Calculated properties

Calculations on an O vacancy with 2 N in place of 2 O beside it near the interface of amorphous HfO₂ on amorphous In₂O₃ (in the amorphous In₂O₃, 1.3 Å away from interface 1) with HISS (remark: one site in one model; the glass itself may hold the carrier; the defect moves or rebonds away from this site; an unsure charge correction; the same calculation in HSE06 missed its lab check) yield a transition level above valence band of amorphous In2O3 (+5/+2) of 2.58 eV.